DFT results

O_i near the SiO₂/4H-SiC interface, polar (0001) and (000-1) faces, a-SiO₂ on 4H-SiC(0001̄), C face, interface 2, 0.6 Å into the SiO₂, neighbours 2 Si at q = 0, 2 Si at q = -2 / TASK (remark: one site in one model; a metastable level in HSE06; includes a wider rearrangement of the stack; its rebonding leaves an atom further out short of a bond; the defect moves or rebonds away from this site; the same calculation in HSE06 missed its lab check) / E(0/-1) − E_V in terms of the 4H-SiC valence band edge 2.45 eV